DFT results

Compound	Case	Method	Remark	Result
aqueous-phase reaction FeCl3(H2O)3 → FeCl3(OH)⁻ + 2 H2O + H⁺	-	PBE0-D3(BJ)/SMD//B3LYP-D4 with no outer waters and a literature proton hydration energy	the same calculation in ωB97M-V/SMD missed its lab check; the method's mean absolute error on like measurements is 4.1 log units	acid ionization constant (pK_a) at 25 °C -1.5
reaction [Ce(SO4)2(H2O)6]⁻(aq) ⇌ [Ce(SO4)2(OH)(H2O)5]²⁻(aq) + H⁺(aq)	ligand, in any protonation state: sulfate	r²SCAN-D4/SMD//B3LYP-D4 with 12 explicit outer waters	the same calculation in ωB97M-V/SMD missed its lab check; the method's mean absolute error on like measurements is 2.6 log units; Ce's f orbital was held fixed, which can move it by several kJ/mol	acid ionization constant (pK_a) at 25 °C 11.3
reaction [MoOCl(OH)2(H2O)2](aq) ⇌ [MoOCl(OH)3(H2O)]⁻(aq) + H⁺(aq)	-	ωB97M-V/SMD//B3LYP-D4 with no outer waters and a literature proton hydration energy	this method missed its lab check; the method's mean absolute error on like measurements is 4.1 log units	acid ionization constant (pK_a) at 25 °C 1.8; standard reaction Gibbs energy at 25 °C 10.2 kJ mol⁻¹
the aqueous equilibrium [Co(C4H5O6)(H2O)4]⁺ ⇌ [Co(C4H4O6)(H2O)3] + H2O + H⁺	ligand, in any protonation state: L-tartrate	r²SCAN-D4/SMD//B3LYP-D4 with no outer waters and a literature proton hydration energy	the same calculation in ωB97M-V/SMD missed its lab check; the method's mean absolute error on like measurements is 4.0 log units	acid ionization constant (pK_a) at 25 °C -0.3
aqueous-phase deprotonation reaction [Co(HO2)(H2O)5]²⁺ → [Co(O2)(H2O)5]⁺ + H⁺	ligand, in any protonation state: peroxide	r²SCAN-D4/SMD//B3LYP-D4 with 12 explicit outer waters	the same calculation in ωB97M-V/SMD missed its lab check; the method's mean absolute error on like measurements is 2.6 log units; a ligand is largely a radical, so the oxidation state is only formal	acid ionization constant (pK_a) at 25 °C -2.6
aqueous deprotonation C3H6NO3⁻ → C3H5NO3²⁻ + H⁺	ligand, in any protonation state: L-serinate	ωB97M-V/SMD//B3LYP-D4 with 12 explicit outer waters plus a DLPNO-CCSD(T) correction found without them	the method's mean absolute error on like measurements is 1.0 log units	acid ionization constant (pK_a) at 25 °C 16.3
reaction [VOF(OH)(H2O)3]⁺ ⇌ [VOF(OH)2] + 2 H2O + H⁺ in aqueous solution	-	DLPNO-CCSD(T)/CBS//B3LYP-D4 plus ωB97M-V/SMD solvation with no outer waters and a literature proton hydration energy	the same calculation in ωB97M-V/SMD missed its lab check; the method's mean absolute error on like measurements is 4.4 log units; a large T1 diagnostic	acid ionization constant (pK_a) at 25 °C -6.6
reaction [AsO2(OH)2]⁻(aq) ⇌ [AsO3(OH)]²⁻(aq) + H⁺(aq)	-	ωB97M-V/SMD//B3LYP-D4 with no outer waters and a literature proton hydration energy	this method missed its lab check; the method's mean absolute error on like measurements is 4.1 log units	acid ionization constant (pK_a) at 25 °C 12.2; standard reaction Gibbs energy at 25 °C 69.6 kJ mol⁻¹
reaction [NbOCl2(OH)(H2O)2](aq) ⇌ [NbOCl2(OH)2(H2O)]⁻(aq) + H⁺(aq)	-	LC-ωPBE-D3(BJ)/SMD//B3LYP-D4 with no outer waters and a literature proton hydration energy	the same calculation in ωB97M-V/SMD missed its lab check; the method's mean absolute error on like measurements is 4.1 log units	acid ionization constant (pK_a) at 25 °C 2.5
the aqueous equilibrium [Cu(HSO4)(H2O)3] ⇌ [Cu(SO4)(H2O)3]⁻ + H⁺	ligand, in any protonation state: sulfate	DLPNO-CCSD(T)/CBS//B3LYP-D4 plus ωB97M-V/SMD solvation with no outer waters and a literature proton hydration energy	the same calculation in ωB97M-V/SMD missed its lab check; the method's mean absolute error on like measurements is 4.4 log units	acid ionization constant (pK_a) at 25 °C 2.2
the aqueous equilibrium [Ga(H2PO4)(H2O)5]²⁺ ⇌ [Ga(H2PO4)(OH)(H2O)4]⁺ + H⁺	ligand, in any protonation state: phosphate	ωB97M-V/C-PCM//B3LYP-D4 with no outer waters and a literature proton hydration energy	the same calculation in ωB97M-V/SMD missed its lab check	acid ionization constant (pK_a) at 25 °C -7.5
reaction [MoO2(C2O4)(H2O)2](aq) ⇌ [MoO2(C2O4)(OH)(H2O)]⁻(aq) + H⁺(aq)	ligand, in any protonation state: oxalate	r²SCAN-D4/SMD//B3LYP-D4 with no outer waters and a literature proton hydration energy	the same calculation in ωB97M-V/SMD missed its lab check; the method's mean absolute error on like measurements is 4.0 log units	acid ionization constant (pK_a) at 25 °C -7.6
the aqueous equilibrium [Cu(H2O)4]⁺ ⇌ [Cu(OH)(H2O)] + 2 H2O + H⁺	-	ωB97M-V/C-PCM//B3LYP-D4 with no outer waters and a literature proton hydration energy	the same calculation in ωB97M-V/SMD missed its lab check	acid ionization constant (pK_a) at 25 °C 7.5
reaction of [Sb(OH)3] with H2O in water to give [Sb(OH)4]⁻ and H⁺	-	PBE0-D3(BJ)/SMD//B3LYP-D4 with no outer waters and a literature proton hydration energy	the same calculation in ωB97M-V/SMD missed its lab check; the method's mean absolute error on like measurements is 4.1 log units	acid ionization constant (pK_a) at 25 °C 17.9
reaction [SeO2(OH)2](aq) ⇌ [SeO3(OH)]⁻(aq) + H⁺(aq)	-	ωB97M-V/C-PCM//B3LYP-D4 with no outer waters and a literature proton hydration energy	the same calculation in ωB97M-V/SMD missed its lab check	acid ionization constant (pK_a) at 25 °C -7.9
aqueous equilibrium [Si(C2H3O2)(OH)4]⁻ ⇌ [SiO2(C2H3O2)(OH)]²⁻ + H2O + H⁺	ligand, in any protonation state: acetate	ωB97M-V/C-PCM//B3LYP-D4 with no outer waters and a literature proton hydration energy	the same calculation in ωB97M-V/SMD missed its lab check	acid ionization constant (pK_a) at 25 °C 30.1
aqueous-phase deprotonation reaction [Ru(H2O)6]²⁺ → [Ru(OH)(H2O)5]⁺ + H⁺	-	DLPNO-CCSD(T)/CBS//B3LYP-D4 plus ωB97M-V/SMD solvation with no outer waters and a literature proton hydration energy	the same calculation in ωB97M-V/SMD missed its lab check; the method's mean absolute error on like measurements is 4.4 log units	acid ionization constant (pK_a) at 25 °C 10.1
the aqueous equilibrium [Ni(OH)(H2O)5]⁺ ⇌ [Ni(OH)2(H2O)4] + H⁺	-	PBE0-D3(BJ)/SMD//B3LYP-D4 with no outer waters and a literature proton hydration energy	the same calculation in ωB97M-V/SMD missed its lab check; the method's mean absolute error on like measurements is 4.1 log units	acid ionization constant (pK_a) at 25 °C 15.8
the aqueous equilibrium [AsCl(OH)2] ⇌ [AsOCl(OH)]⁻ + H⁺	-	PBE0-D3(BJ)/SMD//B3LYP-D4 with 12 explicit outer waters	the same calculation in ωB97M-V/SMD missed its lab check; the method's mean absolute error on like measurements is 2.2 log units	acid ionization constant (pK_a) at 25 °C 5.9
acid dissociation [Ta(C6H6O7)(OH)3(H2O)] ⇌ [Ta(C6H5O7)(OH)3]⁻ + H2O + H⁺ in aqueous solution	ligand, in any protonation state: citrate	LC-ωPBE-D3(BJ)/SMD//B3LYP-D4 with no outer waters and a literature proton hydration energy	the same calculation in ωB97M-V/SMD missed its lab check; the method's mean absolute error on like measurements is 4.1 log units	acid ionization constant (pK_a) at 25 °C -1.3
acid dissociation [Bi(H2O2)(OH)(H2O)4]²⁺ ⇌ [Bi(HO2)(OH)(H2O)3]⁺ + H2O + H⁺ in water	ligand, in any protonation state: peroxide	ωB97M-V/SMD//B3LYP-D4 with no outer waters and a literature proton hydration energy	this method missed its lab check; the method's mean absolute error on like measurements is 4.1 log units	acid ionization constant (pK_a) at 25 °C -3.3; standard reaction Gibbs energy at 25 °C -19.0 kJ mol⁻¹
aqueous reaction of [GeF3(OH)2]⁻ with H2O to give [GeF3(OH)3]²⁻ and H⁺	-	PBE0-D3(BJ)/SMD//B3LYP-D4 with no outer waters and a literature proton hydration energy	the same calculation in ωB97M-V/SMD missed its lab check; the method's mean absolute error on like measurements is 4.1 log units	acid ionization constant (pK_a) at 25 °C 15.4
H⁺ release from aqueous [Ni(C2H3O2)(H2O)5]⁺ to form dissolved [Ni(C2H3O2)(OH)(H2O)4]	ligand, in any protonation state: acetate	r²SCAN-D4/SMD//B3LYP-D4 with no outer waters and a literature proton hydration energy	the same calculation in ωB97M-V/SMD missed its lab check; the method's mean absolute error on like measurements is 4.0 log units	acid ionization constant (pK_a) at 25 °C 12.4
aqueous-phase reaction C2H6O2 = C2H5O2⁻ + H⁺	ligand, in any protonation state: ethylene glycol	r²SCAN-D4/SMD//B3LYP-D4 with no outer waters and a literature proton hydration energy	the same calculation in ωB97M-V/SMD missed its lab check; the method's mean absolute error on like measurements is 3.4 log units	acid ionization constant (pK_a) at 25 °C 23.1
aqueous deprotonation C7H4NO4⁻ → C7H3NO4²⁻ + H⁺	ligand, in any protonation state: dipicolinate	LC-ωPBE-D3(BJ)/SMD//B3LYP-D4 with no outer waters and a literature proton hydration energy	the same calculation in ωB97M-V/SMD missed its lab check; the method's mean absolute error on like measurements is 3.8 log units	acid ionization constant (pK_a) at 25 °C 11.8
reaction [BiCl2(H2O)6]⁺ ⇌ [BiCl2(OH)(H2O)2] + 3 H2O + H⁺ in aqueous solution	-	ωB97M-V/SMD//B3LYP-D4 with 12 explicit outer waters plus a DLPNO-CCSD(T) correction found without them	the same calculation in ωB97M-V/SMD missed its lab check; the method's mean absolute error on like measurements is 1.9 log units	acid ionization constant (pK_a) at 25 °C -1.2
the aqueous equilibrium [RuO3(OH)(H2O)]⁻ ⇌ [RuO3(OH)2]²⁻ + H⁺	-	LC-ωPBE-D3(BJ)/SMD//B3LYP-D4 with no outer waters and a literature proton hydration energy	the same calculation in ωB97M-V/SMD missed its lab check; the method's mean absolute error on like measurements is 4.1 log units	acid ionization constant (pK_a) at 25 °C 12.6
aqueous-phase reaction MoO2(H3SiO4)(OH)(H2O)2 → MoO3(H3SiO4)⁻ + 2 H2O + H⁺	ligand, in any protonation state: silicate	DLPNO-CCSD(T)/CBS//B3LYP-D4 plus ωB97M-V/SMD solvation with no outer waters and a literature proton hydration energy	the same calculation in ωB97M-V/SMD missed its lab check; the method's mean absolute error on like measurements is 4.4 log units	acid ionization constant (pK_a) at 25 °C -2.2
H⁺ release from aqueous [Ni(H2PO4)(H2O)5]⁺ to form dissolved [Ni(HPO4)(H2O)5]	ligand, in any protonation state: phosphate	LC-ωPBE-D3(BJ)/SMD//B3LYP-D4 with no outer waters and a literature proton hydration energy	the same calculation in ωB97M-V/SMD missed its lab check; the method's mean absolute error on like measurements is 4.1 log units	acid ionization constant (pK_a) at 25 °C 5.3
the aqueous equilibrium [CeCl(H2O)7]²⁺ ⇌ [CeCl(OH)(H2O)6]⁺ + H⁺	-	LC-ωPBE-D3(BJ)/SMD//B3LYP-D4 with no outer waters and a literature proton hydration energy	the same calculation in ωB97M-V/SMD missed its lab check; the method's mean absolute error on like measurements is 4.1 log units	acid ionization constant (pK_a) at 25 °C 9.9
H⁺ release from aqueous [Cu(HSO4)(H2O)5]⁺ to form dissolved [Cu(SO4)(H2O)5]	ligand, in any protonation state: sulfate	ωB97M-V/SMD//B3LYP-D4 with no outer waters and a literature proton hydration energy	this method missed its lab check; the method's mean absolute error on like measurements is 4.1 log units	acid ionization constant (pK_a) at 25 °C -3.7; standard reaction Gibbs energy at 25 °C -21.0 kJ mol⁻¹
aqueous-phase reaction C7H5NO4 = C7H4NO4⁻ + H⁺	ligand, in any protonation state: dipicolinate	r²SCAN-D4/SMD//B3LYP-D4 with 12 explicit outer waters	the method's mean absolute error on like measurements is 2.0 log units	acid ionization constant (pK_a) at 25 °C -0.6